First-principles data

At the optB86b-vdW level, the (100) facet of Cr-Al compound Cr5Al (#65) (film thickness 8.2 Å) (remark: doubtful) shows a work function of 5.0 eV.